Calculated properties

| Crystal | Symmetry | Case | Functional | Remark | Result | measured |
|---|---|---|---|---|---|---|
| Ba3 F3 N1 | P2₁/m | Se on the N site (SeN), 1 out of 4 | DFT (PBEsol) | - | ΔE_sub -1.45 eV | - |
| Ti2Co2Pd | P4/mbm | (101) surface, 7.9 Å film | DFT (PBEsol) | - | E_vac − EF 4.00 eV | - |
| Ag1 Ir3 La2 Sb4 | C222 | Ga on the Sb site (GaSb) (site 3 of 3), 1 out of 12 | DFT (r2SCAN) | - | length of lattice vector a 6.584 angstrom; b-axis length 6.564 angstrom; lattice constant c 10.34 angstrom; ⟨d⟩ from the doped site to its 5 NNs 2.548 angstrom; volumetric strain based on volume per atom -0.970 % | - |
| La1 Pt4 Zn6 | P-6m2 | neutral Zn-site vacancy (VZn) (12-fold site), 33-atom supercell, referenced to the pure elements | optB88-vdW | doubtful: it includes the strain energy of another functional's geometry | E_form 1.37 eV | - |
| C5 Hf3 Ti2 | Immm | neutral Hf-site vacancy (VHf) (site 2 of 2), 30 atoms/cell | DFT (PBEsol) | - | average DOS within approximately ±0.4 eV of the Fermi level 0.279 states/eV per atom | - |
| Rh8Cu | I4/mmm | (110) surface, 11.3 Å film | hybrid DFT (HSE06) | doubtful: it includes the strain energy of another functional's geometry | E_surf 2.44 J m-2 | - |
| Fe1 Mn2 Ni2 Pd1 | P4mm | - | SevenNet-0 (machine-learned potential) | doubtful: it relaxed to a cell whose proportions differ from the given one's by over 8% | frequency of the lowest Γ-point optical mode (negative values denote imaginary frequencies) 76.87 cm^-1 | - |
| silver thioarsenate (Ag₃AsS₄) | Pmn2₁ | (100)-oriented surface, 15.5 Å slab | r2SCAN+D3(BJ)-ATM | - | ionization potential (IP) 5.91 eV | - |
| copper zinc silicon selenide (Cu₂ZnSiSe₄) | Pmn2₁ | Pb on the Si site (PbSi), 1 out of 4 | DSH | doubtful | calculated widest band gap in the vicinity of the Fermi level 1.228 eV | undoped Cu2ZnSiSe4 (wurtz-stannite, Pmn21): band gap 2.2 eV (indirect, E parallel to c, extrapolated to 0 K) |
| Cd3Zn3SeTe5 | P1 | Ag substituting for Cd (site 2 of 3), 1 in 6 | SOGGA | doubtful: it includes the strain energy of another functional's geometry | ΔE_sub 1.06 eV | - |
| Cd3 S1 Se2 | P6₃mc | (10-10)-oriented surface, 7.3 Å slab | DFT (PBEsol) | - | E_surf 0.31 J m-2 | - |
| Mo3 Ta3 W2 | Immm | - | BEEF-vdW | doubtful: it includes the strain energy of another functional's geometry | ΔEf -0.16 eV per atom | - |